Calculated properties

When a complex of a silicon-on-nitrogen antisite and a hydrogen interstitial defect in β-Si3N4 (on the N site with 3 Si neighbours at a mean 1.74 Å, net spin 0 μB at charge 0 and 1 μB at charge -1) is calculated with DD-r²SCAN (remark: one charge is never the lowest (negative U); one vibration describes it poorly; such values missed their lab check), the Huang–Rhys factor in charge state 0, starting from the geometry of charge state -1 is 38, the effective vibrational quantum ħΩ at charge 0 along the generalized coordinate Q between charge states 0 and -1 is 44 meV, the Huang–Rhys factor in charge state -1, starting from the geometry of charge state 0 is 22, the effective vibrational quantum ħΩ at charge -1 along the generalized coordinate Q between charge states 0 and -1 is 44 meV and the free-to-bound emission linewidth at 0 K (hole capture in charge state -1) is 0.62 eV.